Calculated properties

Formula & Symmetry & System & Functional & Remark & Result \\
\hline
hydroxylated monoclinic HfO2(001), with 7.6 bridging OH per nm² & - & reaction O-H* + ZrCp(NMe2)3 → O-Zr(C5H5)(NMe2)2* + HNMe2 (first ligand exchange), 1.06 nm² cell & r2SCAN+rVV10 & this method missed its lab check on barriers; a lower path may exist; crowded by its periodic images & activation energy from the adsorbed state 0.22 eV; transition state energy with respect to the isolated reactants -1.19 eV; backward barrier from the adsorbed products 0.53 eV \\
interstitial O in amorphous In-Ga-Zn oxide (In:Ga:Zn = 2:1:2) & - & at a site where it rests at charge 0 as a peroxide ion, with O bonded to Ga at 2.05 Å, In at 2.24 Å, and O bonded to Ga at 1.91 Å, In at 2.21 Å & HSE06 hybrid DFT & a learned potential made the glass; not checked against measurements, and a related check on crystals missed; a single hole may be bound too weakly; one site in one model & effective correlation energy U -0.45 eV \\
TiSi (titanium monosilicide) & Pnma & isolated 0.75 nm thick (001) slab, 12-atomic-layer slab, Si/Ti termination on both sides, each cut 1.13 Å above the adjacent Si/Ti layer & PBEsol on rescaled r2SCAN geometries & this method missed its lab check on elements' work functions & electron work function 3.95 eV \\
CF$_2$ adsorbate on the clean (100) surface of copper & - & molecular adsorption, coverage 0.99 nm⁻² & r2SCAN+rVV10 & this method missed its lab check & ΔE$_{ads}$ (negative means binding) -1.91 eV \\